{"compound": "CaO5Si2", "space_group": "P-1", "method": "DD-RSH-CAM", "calculated widest gap near the Fermi level [eV]": 9.133, "calculated gap between filled and empty levels [eV]": 9.133}